Computed values

rhombohedral Cd4ZnSTe4 [R3m, rhombohedral], (11-20) facet, 4.4 Å thin film by HSE06 hybrid DFT => computed band gap 2.85 eV
orthorhombic Hf2Co2Zn [Immm, orthorhombic], (0 1 0) facet, 10.3 Å thin film by HSE06 hybrid DFT => computed band gap 0.00 eV